We ran GGA-PBEsol on quaternary Heusler MnFeCoSi (remark: doubtful) and found that its ΔH_mix relative to Mn2CoSi (F-43m) and Fe2CoSi (F-43m) is -23.95 meV per atom.